First-principles data

In the lab, BP (F-43m) shows a hole mobility of 500 cm²/(V s) (300 K, drift mobility, purest material). Calculations on wurtzite boron phosphide [No. 186] with PBEsol on HSE06 bands with spin–orbit coupling yield a μh,c (300 K) of 1655 cm²/(V s).
Calculations on rhombohedral Al4C3 [R-3m] (at 4 GPa) with PBEsol on HSE06 bands with spin–orbit coupling (remark: doubtful) yield a μh,c (300 K) of 10.64 cm²/(V s).